Computed values

| crystal | system | theory | remark | shortest Ru-Ru bond distance [angstrom] | d_max(Ru–Ru) [angstrom] | distance from surface Ru to the bonded Si atom of the adsorbate [angstrom] |
|---|---|---|---|---|---|---|
| bare Ru(0001) surface | surface Ru atom (bonded to 9 Ru, and to Si of the adsorbate; 0.1 Å above the adsorbate-free surface's top heavy atom; one of 2 alike) beside the adsorbed product of the step SiMe3* → SiMe2* + Me* (earlier: SiMe3(NMe2) dissociates at its bond to NMe2), coverage 0.99 per nm² | r²SCAN+rVV10 | the product may have lower forms | 2.61 | 2.80 | 2.41 |